Simulation summary

| formula | symmetry | case | functional | remark | result |
|---|---|---|---|---|---|
| Ge | - | pair made of substitutional Sb and substitutional P, global-minimum configuration found for each charge state | DD-r²SCAN | - | relaxation volume (charge 0) 9.4 Å³; slope of the formation energy with tensile biaxial strain in the (001) plane (charge 0) -57 meV/%; slope of the formation energy with tensile strain under uniaxial stress along [110] (charge 0, minimum over orientations) -58 meV/%; slope of the formation energy with tensile strain under uniaxial stress along [110] (charge 0, maximum over orientations) 2 meV/% |
| amorphous In-Ga-Zn oxide (In:Ga:Zn = 2:3:1) | - | O atom (bonded to 4 In; 3.87 Å from the defect) at an O vacancy (charge 0; the missing O was bonded to 2 In, 1 Ga and 1 Zn; nearest metals Zn at 1.4 Å, In at 1.8 Å, In at 2.3 Å, Ga at 2.7 Å and Ga at 3.8 Å) | LAK on r²SCAN geometries | such values missed their lab check; a learned potential made the glass; the sign means little, as η is near 1 | quadrupole coupling C_Q of ¹⁷O 2.66 MHz |
| HfZrO4 | Pc, monoclinic | pair made of substitutional Ti on the Hf site and substitutional Al on the Zr site, polar orthorhombic phase, Hf and Zr in alternate (001) planes, charge -2, spin 1/2, about C1 symmetry, nucleus: O with 1 Ti at 2.11 Å, 2 Zr at 2.15 to 2.31 Å and 1 Hf at 2.18 Å, 2.11 Å from the atom with the most spin | DFT-HSE06 | - | principal ¹⁷O hyperfine value (smallest in size) -1.13 MHz; principal ¹⁷O hyperfine value (middle in size) 4.17 MHz; principal ¹⁷O hyperfine value (largest in size) 4.99 MHz; core-polarization part of the isotropic ¹⁷O hyperfine coupling 0.38 MHz |
| bare Co(0001) | - | C atom (bonded to 2 H, C and Al; C-C 1.53 Å, C-Al 1.98 Å) of intact adsorbed AlEt3, coverage 1.19 per nm² | r²SCAN+rVV10 | partly dissociated, with a bond stretched by over 18%; at best metastable, as a reacted form is lower | shortest bond length C-H 1.09 Å; longest bond length C-H 1.10 Å; height above the adsorbate-free surface's top heavy atom 3.6 Å |
| the gas-phase dissociative electron attachment e⁻ + NiH(iPr-amd) → Ni(iPr-amd)⁻ (rearranged) + H | - | iPr-amd: N,N'-diisopropylacetamidinato | B2GP-PLYP-D3(BJ)//ωB97X-D3(BJ) | not checked against measurements; lacks the spin-orbit correction | thermochemical threshold energy at 0 K 1.69 eV |
| HfB2 | P6/mmm, hexagonal | AlB2-type phase, stretched in the [10-10] direction under uniaxial stress conditions | DFT-r2SCAN | - | transverse strain (perpendicular to the load and to [-12-10], at 1% tensile strain) -0.3 %; transverse strain (perpendicular to the load and to [-12-10], at 2.5% tensile strain) -0.6 %; transverse strain (perpendicular to the load and to [-12-10], at 5% tensile strain) -1.2 %; transverse strain (perpendicular to the load and to [-12-10], at 7.5% tensile strain) -2.0 %; transverse strain (perpendicular to the load and to [-12-10], at 10% tensile strain) -2.8 %; transverse strain (perpendicular to the load and to [-12-10], at 11.3% tensile strain) -3.2 % |
| F⁻-induced Si–N bond scission in SiF3-N(SiH3)2 (a cluster representing silicon nitride) in water | - | cluster-continuum, 1 added explicit waters, etchant at 1 M, addition–elimination via an adduct | PBE0-D3(BJ)/SMD//B3LYP-D4 | this method missed its lab check; the change with temperature is unreliable; with so few waters the barrier may be far off; ωB97M-V's Si-N barriers are far below those from measured etch rates | log10 of the Eyring rate per bond in s⁻¹ (80 °C, 1 mol/L of etchant) 2.2 |
| Mg at the Σ11(113)[1-10] STGB in bcc Mo | - | occupying Mo lattice sites, 3.04 solutes per nm² | DFT-r2SCAN | - | shortest Mg-Mo distance 2.79 Å; Bader charge of the Mg solute 1.57 e; expansion normal to the boundary, relative to the clean one 0.09 Å |
| OH-terminated monoclinic HfO2(001) (7.6 bridging OH nm⁻²) | - | band of the O-H stretch of hydrogen-bonded OH bonded to two Hf (the lower in wavenumber of 2 such; one mode per cell) at the reacting site before the step O-H* + O-HfCl3* → (O)2HfCl2* + HCl (earlier: HfCl4 binds at O-H and loses Cl as HCl; one surface proton had also moved), 1.1 nm² surface cell | r²SCAN+rVV10 | such values missed their lab check in r2SCAN+rVV10 | harmonic wavenumber 3154 cm-1; harmonic wavenumber with D in place of H 2299 cm-1 |
| cluster of 3 antimony atoms on an octahedrally coordinated (1T) PtSe2 monolayer | - | lowest-energy structure found, unreacted with the surface | r²SCAN+rVV10 | this method missed its lab check | binding energy per atom against free atoms (positive if bound) 2.03 eV |
| the gas-phase ligand exchange HfH2F2 + BH3 → HfH3F + BH2F | - | - | ωB97X-D3(BJ) | - | Hf-F distance (reacting bond in the first reactant) 1.89 Å; Hf-F Mayer bond order (reacting bond in the first reactant) 1.01; Hirshfeld charge on the Hf in the first reactant 0.87 e; B-H distance (reacting bond in the second reactant) 1.20 Å; B-H Mayer bond order (reacting bond in the second reactant) 0.98; Hirshfeld charge on the B in the second reactant 0.18 e |
| amorphous Ga-Zn mixed oxide with a molar Ga-to-Zn ratio of 1:5 | - | Zn atom (neighbours O at 1.91, 1.99 and 2.05 Å; H at 1.69 Å; nearest metal Ga at 2.89 Å; 1.69 Å from the defect) at an O vacancy holding one H (charge -1; as H on metal; the missing O was bonded to 1 Ga and 3 Zn; nearest metals Ga at 1.6 Å, Zn at 1.7 Å, Zn at 2.1 Å, Zn at 2.2 Å and Zn at 3.0 Å) | r²SCAN ΔSCF | not checked against measurements; a learned potential made the glass; it may ionize in a larger cell; metals trap two of the electrons, and in HSE06 such forms are almost never as stable as charge +1; without the cell's charged background, about 0.2 eV higher per unit of positive charge | core-level Zn 2p binding-energy shift (relative to its element's mean in the defect-free film) 0.25 eV |
| vapor-phase conversion of HfH2Cl2 and BH3 into HfH3Cl and BH2Cl by exchange of ligands | - | - | collision-limit rate theory on r²SCAN-D4//ωB97X-D3(BJ) | not checked against measurements; no saddle was found, and the real rate may be far lower; the pair may be trapped as a complex | log10 of an upper bound on the rate constant in cm³ molecule⁻¹ s⁻¹ (100 °C, high-pressure limit) -26.0; log10 of an upper bound on the rate constant in cm³ molecule⁻¹ s⁻¹ (200 °C, high-pressure limit) -22.3; log10 of an upper bound on the rate constant in cm³ molecule⁻¹ s⁻¹ (300 °C, high-pressure limit) -19.9; log10 of an upper bound on the rate constant in cm³ molecule⁻¹ s⁻¹ (400 °C, high-pressure limit) -18.2 |
| H-decorated N dangling bond at an Si–N–Si site close to the Si3N4-on-Si(001) interface | - | 3.1 Å from interface 1 on the amorphous Si3N4 side | DFT-HSE06 | one site in one model; a lower structure may be missing; not checked against measurements | binding energy (positive if bound) relative to a free H atom (charge 0 before and after) 4.84 eV; binding energy (positive if bound) relative to a free H atom (Fermi level at the VBM of Si) 4.40 eV; binding energy (positive if bound) relative to a free H atom (Fermi level at mid-gap of Si) 3.84 eV; binding energy (positive if bound) relative to a free H atom (Fermi level at the CBM of Si) 3.27 eV |
| AlN | - | pair made of substitutional Zn on the Al site and substitutional Ga on the Al site, charge 0, spin 1/2, about Cs symmetry, nucleus: Al with 4 N at 1.87 to 1.90 Å, 1.9 Å from the atom with the most spin | DFT-HSE06 | the isotropic part lacks core polarization | principal ²⁷Al hyperfine value (smallest in size) -21.4 MHz; principal ²⁷Al hyperfine value (middle in size) -23.7 MHz; principal ²⁷Al hyperfine value (largest in size) -24.3 MHz |
| sublimation Al2(C9H14N2)2(Me)2(s) → Al2(C9H14N2)2(Me)2(g) (C9H14N2 has SMILES CC(C)(C)[N-]Cc1ccc[n-]1) | - | molecular solid, C2/c, 4 f.u. per primitive cell | PBE0-D4//rev-vdW-DF2 | the same calculation in rev-vdW-DF2 missed its lab check on differences between like compounds | static sublimation energy (no vibrations) 141.6 kJ/mol; sublimation enthalpy at 298 K (estimated as the static energy minus 2RT) 136.6 kJ/mol; D4 dispersion part of the static sublimation energy 135.9 kJ/mol |
| N(Si)2 dangling-bond defect near the interfaces of Si3N4 with the polar faces of GaN | - | depth 1.8 Å in a-Si3N4 from interface 2 with the N face (000-1) of GaN | DFT-HSE06 | one site in one model; this method missed its lab check | transition level above valence band of GaN (0/-1) 1.43 eV |
| Ge–Ge bond-breaking reaction of NH4⁺/HF2⁻ with GeH2(OH)-GeH3, a cluster model for germanium, in water | - | 3 extra explicit H2O, [preassociated etchant] = 1 M, direct route, no adduct | LC-ωPBE-D3(BJ)/SMD//B3LYP-D4 | this method missed its lab check; ωB97M-V's barriers for Ge and SiGe are far above those from measured etch rates | Gibbs energy barrier at 25 °C (largest rise from the reactants or any minimum reached first) 148.5 kJ/mol; log10 of the Eyring rate per bond in s⁻¹ (25 °C, 1 mol/L of preassociated etchant) -13.2 |
| (100)-oriented Si0.5Ge0.5 with a bare surface (tilted dimers, p(2×2) superstructure) | - | Mo atom (bonded to 2 O and 2 Cl, and to Ge of the surface) of intact adsorbed MoO2Cl2, adsorbate coverage of 0.82 per nm² | r²SCAN ΔSCF on r²SCAN+rVV10 geometries | its lab check passed, but had no case like this; one random arrangement of the alloy; its calibration, in a metal, may not carry over; at best metastable, as a reacted form is lower; less sure, as electrons probably drifted into a level that the hole pulls down; less sure for a transition metal in a compound | core-level Mo 3d5/2 binding energy (from the vacuum level of the adsorbate-free surface, calibrated to one measured line) 235.45 eV |
| alpha-Al2O3 | R-3c | C on O's site next to Zn on Al's site, charge -1, spin 1, about C1 symmetry, nucleus: Al with 5 O at 1.86 to 1.97 Å and 1 C at 2.07 Å, 2.07 Å from the atom with the most spin | r²SCAN on HSE06 geometries | the isotropic part lacks core polarization | isotropic ²⁷Al hyperfine coupling a 35.6 MHz; axial ²⁷Al hyperfine coupling b (A∥ = a + 2b) 5.78 MHz |
| InP | - | substitutional Ni on the In site, global-minimum configuration found for each charge state | DD-r²SCAN | - | relaxation volume (charge 0) -19.1 Å³; slope of the formation energy with tensile biaxial strain in the (001) plane (charge 0) 77 meV/%; slope of the formation energy with tensile strain under uniaxial stress along [110] (charge 0) 38 meV/% |
| amorphous Ga-Zn mixed oxide with a molar Ga-to-Zn ratio of 1:1 | - | Ga atom (bonded to 4 O; 3.88 Å from the defect) at interstitial H (charge -1; as H on metal; nearest metals Zn at 1.7 Å, Zn at 1.7 Å, Ga at 3.1 Å, Ga at 3.2 Å and Ga at 3.4 Å) | HSE06 on r²SCAN geometries | such values missed their lab check; a learned potential made the glass; usually not the lowest form at this charge | quadrupole coupling C_Q of ⁷¹Ga 22.6 MHz |
| amorphous Si2N2O with NH2, OH and NH surface densities of 1.7, 3.4 and 3.4 nm⁻², respectively | - | etch step (*O)Si(OH)3 + H2O(g) + H2O(g) → *OH + H2O(g) + Si(OH)4(g) (H2O breaking the last Si-O back bond, with a second H2O as the proton's relay; once the site has reacted with 2 H2O), reaction site: Si, initial bonds to O: 1.62, 1.62, 1.63 and 1.63 Å, bond broken: 1.62 Å, cell area: 1.18 nm² | r²SCAN+rVV10 | not checked against measurements; one patch of a glass that a learned potential made; one site of one small amorphous model; the surface is metastable, as it has a lower form | co-adsorption energy of both molecules before reaction (negative if bound) -1.24 eV |
| organosilicate glass (SiCOH) with CH3/Si = 1/3 (Si30C10O55H30 model) | - | reaction Si-O + H2S → Si-SH + H-O of one molecule with one Si-O bond, one scissile bond of 1.62 Å selected for a low-lying transition state, with 4 O around the target Si and 2 Si around the leaving O, whose other bond is at 122° to it | r²SCAN on r²SCAN+rVV10 geometries | not checked against measurements; the glass is a bond-switching model | energy of the molecule beside the bond before it reacts (relative to the free gas and the empty glass) -0.21 eV |
| CH2OH/Rh(211) precovered with hfac at a density of 1.7 nm⁻² | - | 1.78 nm² cell, hfac: hexafluoroacetylacetonate | optB88-vdW//rev-vdW-DF2 | the same calculation in rev-vdW-DF2 missed its lab check on clean surfaces; the layer has a lower arrangement that the search missed; the search may have missed a lower arrangement of the layer; the clean surface's cell may differ in width | change in adsorption energy from the clean surface (positive if weaker) -0.19 eV |
| amorphous InGaZnO4 | - | O atom (neighbours Ga at 1.86 Å (which has 4 O), Zn at 2.05 Å (5 O), Zn at 2.06 Å (4 O), In at 2.20 Å (5 O); 2.38 Å from the defect) at an O vacancy with one H 2.7 Å away (charge -1; as H on metal; the missing O was bonded to 1 In and 2 Zn; the metals nearest to the vacant site are Zn at 1.2 Å, Zn at 1.8 Å, In at 2.3 Å, Ga at 2.9 Å and Ga at 2.9 Å) | r²SCAN ΔSCF | not checked against measurements; a learned potential made the glass; metals trap two of the electrons, and in HSE06 such forms are almost never as stable as charge +1; without the cell's charged background, about 0.2 eV higher per unit of positive charge | core-level O 1s binding-energy shift (relative to its element's mean in the defect-free film) 0.26 eV |
| luzonite Ga3AlAs4 | P-43m, cubic | substitutional Na on the Ga site, ordered phase of the alloy | DFT-HSE06 | - | highest stable charge 0.00 e; lowest stable charge -2 e |
| additional manganese atom in the amorphous Si3N4 matrix | - | charge q = +3, EF − E_VBM = Eg/2, mean of the per-cell minimum-energy sites | HSE06 on r²SCAN geometries | not checked against measurements; a learned potential made the glass; charge or spin leaves the guest in some cells; the guest binds to a flaw of the glass in some cells; the glass settled further in some cells | solution energy (against a free Mn atom) -0.28 eV |
| the second transition state in the aqueous cleavage of the Zr-N bond of ZrF3-NHZr(OH)3 (a cluster model of the oxidised surface of a nitride of Zr) by HF with H3O⁺ | - | 3 further explicit waters, etchant at 1 mol/L, its parts already together, a path on which the metal first binds the new group; at this point: Zr-N breaks | ωB97M-V/SMD//B3LYP-D4 | - | Zr-N Wiberg bond order (bond to the leaving group) 0.06; intrinsic atomic orbital charge on the central Zr 1.92 e; intrinsic atomic orbital charge on the leaving N -0.94 e |
| amorphous indium gallium zinc oxide with an atomic ratio of In:Ga:Zn = 1:3:6 | - | O atom (bonded to 1 In and 2 Zn; 2.74 Å from the defect) at an O vacancy (charge +2; the missing O was bonded to 4 Zn; nearest metals Zn at 2.1 Å, Zn at 2.6 Å, Zn at 2.8 Å, Zn at 2.9 Å and Ga at 3.5 Å) | DFT-r2SCAN | such values missed their lab check; a learned potential made the glass | quadrupole coupling C_Q of ¹⁷O 4.35 MHz; field-gradient asymmetry η 0.35 |
| Rh_Al in Al3Sc(111) (top surface layer, Al/Sc-terminated) | - | off-site relaxation of Rh | RPBE on rescaled rev-vdW-DF2 geometries | the same calculation in rev-vdW-DF2 missed its lab check on pure metals | substitution energy (Rh taken from solid Rh, Al returned to solid Al) -0.68 eV; segregation energy (from the like site 4.9 Å deep, negative if this site is favored) 0.26 eV |
| thermal ALD of CuAl on Al/Cu-terminated η2-CuAl(001) (axes b < c < a) from [Cu(iPr-amd)]2, then Al(CH3CH(CH2)CH3)3 | - | doses: 10 Pa for 2 s then 100 Pa for 10 s, with 5 s purges, iPr-amd: N,N'-diisopropylacetamidinate | a mean-field microkinetic model on RPBE//rev-vdW-DF2 (worse than guessing on published processes) | this model missed its lab check; growth from the precursor alone may be false; the precursor already loosens a ligand as it lands; the model has no sink for the precursor's carbon, so any that stays limits growth; no growth of CuAl, with solid C favoured; that may be false, as this functional puts deposition too far uphill | net Al growth per cycle (200 °C) 0.00 atoms/nm²; net Cu growth per cycle (200 °C) 0.00 atoms/nm²; net Al growth per cycle (300 °C) 0.00 atoms/nm²; net Cu growth per cycle (300 °C) 0.00 atoms/nm² |